First-principles data

Calculations on Ni8Pt2FeMn5 [P-1, No. 2] ((001)-plane biaxial strain: -1%) with DFT (PBEsol) yield a maximum first-shell Ni–neighbour separation r_max of 2.668 Å and a strain perpendicular to the (001) plane of 1.008 %.

With optB88-vdW, we obtain for Co4Y3As4 [Immm, No. 71] a mean density of states in a window of roughly ±0.4 eV centred on E_F of 0.748 states/eV per atom.